At the DFT (r2SCAN) level, CaCu2Zn2 in #139 shows a magnitude of CQ(Cu) of 11.1 MHz, a highest NQR transition frequency for Cu of 5.55 MHz, a principal component of the electric field gradient at the zinc site of 0.10 ×10²¹ V/m², an electric field gradient asymmetry η at the zinc nucleus of 0.00, a magnitude of CQ(Zn) of 0.309 MHz and a highest NQR transition frequency for Zn of 0.093 MHz.

According to DFT (r2SCAN), Zr2Ru5GaSi2 in #127 has a Ru–Si nearest-neighbor distance of 2.34 angstrom, a Ru–Ga nearest-neighbor distance of 2.64 angstrom and a Zr–Si nearest-neighbor distance of 2.72 angstrom.